First-principles data

Crystal, Symmetry, Case, Functional, Remark, Result
gas-phase ligand exchange MoH2(EtCp)2 + SiH2Cl2 → MoH(EtCp)2Cl + SiH3Cl, -, -, PBE0-D3(BJ)//ωB97X-D3(BJ), not checked against measurements, "activation enthalpy at 298 K (from separated reactants, singlet path) 110.3 kJ/mol"
amorphous In-Zn-O with In:Zn = 1:1, -, "O atom (neighbours Zn at 2.03 Å (which has 4 O), Zn at 2.03 Å (4 O), In at 2.12 Å (5 O), In at 2.21 Å (5 O)), no defects, quench #7", HSE06 ΔSCF on r2SCAN geometries, not checked against measurements; a learned potential made the glass, core-level O 1s binding-energy shift (relative to its element's mean in the defect-free film) 0.39 eV
zinc blende GaAs, F-43m, "gallium–nitrogen defect pair (Ga_As–N_As), q = -2, point group Cs", HSE06 at r2SCAN's lattice, -, "mean distance from N to 3 Ga neighbours (for the defect's N, 64-site cell, one k-point) 2.055 Å"
wurtzite Al0.67Sc0.33N(0001) thin-film capacitor with its top and bottom W(110) electrodes shorted together, -, "8 cation planes thick, ordered alloy with zigzag chains of the rarer cation, bcc W strained to fit the film, abrupt single-domain model, with 1/3 N added for each outermost cation at its top interface, at the top electrode", TASK on r2SCAN+rVV10 geometries, the same calculation in r2SCAN+rVV10 missed its lab check; includes any change in the interface's bonding, change in the electron barrier on polarization switching (pointing away from the electrode minus toward it) -0.34 eV
the gas-phase protolysis BCl(CH3)2 + HCl → BCl2CH3 + CH4, -, -, transition-state theory with Eckart tunneling on r2SCAN-D4//ωB97X-D3(BJ), the same calculation in ωB97M-V missed its lab check on rates, "log10 of the rate constant in cm³ molecule⁻¹ s⁻¹ (100 °C, high-pressure limit) -25.8; log10 of the rate constant in cm³ molecule⁻¹ s⁻¹ (200 °C, high-pressure limit) -23.2; log10 of the rate constant in cm³ molecule⁻¹ s⁻¹ (300 °C, high-pressure limit) -21.5; log10 of the rate constant in cm³ molecule⁻¹ s⁻¹ (400 °C, high-pressure limit) -20.2"
single Mg adatom at a close-packed step of Cu(100), -, -, transition-state theory on RPBE with r2SCAN+rVV10's prefactor, the same calculation in r2SCAN+rVV10 missed its lab check on barriers, rate per path of descending the step by a hop (25 °C) 180000 s⁻¹; rate per path of descending the step by a hop (100 °C) 5.8e+06 s⁻¹; rate per path of descending the step by a hop (250 °C) 3e+08 s⁻¹; rate per path of descending the step by a hop (400 °C) 2.7e+09 s⁻¹
tetragonal (P42/nmc) HfO2 with Y on 6.25% of the cation sites and Ta on 6.25% of the cation sites, -, "clamped to the polar phase's (001) plane at 0% biaxial strain, in its own lowest orientation, one quasi-random Hf28Y2Ta2O64 cell", r2SCAN, "the same calculation in r2SCAN+rVV10 missed its lab check; the tetragonal cell is distorted, and is tetragonal only on average", energy relative to the polar Pca21 film 57.3 meV per formula unit
V_O + N near the interface of a-HfO2 on a-Al2O3, -, "a-Al2O3 side of interface 1, d = 0.1 Å", HSE06, one site in one model; the defect moves or rebonds away from this site; its depth differs with its charge; this method missed its lab check, isotropic N-14 hyperfine coupling of the atom with the most spin (charge state +4) 53.5 MHz